rev-vdW-DF2 gives BaAg$_{2}$HfSe$_{2}$S$_{2}$ [No. 5] a ΔH$_{f}$ of -1.13 eV per atom.